First-principles data

With AM05, we obtain for CZr6 (P-31m, #162) a density of electronic states g(E) within roughly 0.4 eV on either side of the Fermi level of 1.052 states/eV per atom.
With vdW-DF3-opt1, we obtain for GeO6Sc2Zn (R3, #146) a calculated minimum direct band gap of 3.496 eV.
With DFT (PBEsol), we obtain for BInN4Sc2 (R3m, #160) a CBM effective mass of 0.36 m_0.
With PET-OMAD-S (machine-learned potential), we obtain for MoP3SnTa3 (Amm2, #38) a heat of formation of -0.6 eV/atom.
With hybrid DFT (HSE06), we obtain for CuGa3As2Te2 (P-4m2) an atomic volume of 25 A^3/atom.
With DFT (r2SCAN), we obtain for Cd2Se3Te2Zn3 (R3m, #160) (biaxial ε_∥ = +1%, (11-20) plane) (remark: without LO-TO splitting) a highest phonon wavenumber at q = 0 (without LO–TO splitting) of 226 cm^-1.
Calculations on F6MgNa2Zn (Fm-3m, #225) with vdW-DF3-opt1 yield a calculated E_gap of 4.8 eV.
With rVV10, we obtain for Cl4SeTe3Zr2 (Cm, #8) a heat of formation of -1.3 eV/atom.
With optB88-vdW, we obtain for ScPt2Ag (P4/mmm) a heat of formation of -0.8 eV/atom.
Calculations on CsTe4TlY2 (P-6m2, #187) with HLE16 yield a CBM effective mass of 0.86 m_0.
Calculations on HfAlSe (P4/nmm) with SCAN yield an atomic volume of 19 A^3/atom.
Calculations on GeIKO6 (P312, #149) with SevenNet-0 (machine-learned potential) yield a wavenumber of the lowest-lying optical phonon at the Brillouin zone centre (negative if imaginary) of 97.39 cm^-1.
With DFT (PBEsol), we obtain for Ag5P2PtY2 (Fmm2, #42) a heat of formation of -0.5 eV/atom.
Calculations on L21 AlNi2Ta with PBEsol+DMFT yield a maximum PM-phase persistent d-shell moment of 0.067 Bohr magnetons, a maximum equal-time d-shell moment of 1.018 Bohr magnetons and a mass enhancement m*/m of 1.193.
Calculations on Cu2GaInS4 (I-4, #82) (under uniaxial strain of +0.75% in the [110] direction) with PET-OMAD-S (machine-learned potential) (remark: without LO-TO splitting) yield a highest phonon wavenumber at q = 0 (without LO–TO splitting) of 333 cm^-1.
Calculations on AuCu2 (C2/m, #12) with hybrid DFT (HSE06) yield a heat of formation of 0.0 eV/atom.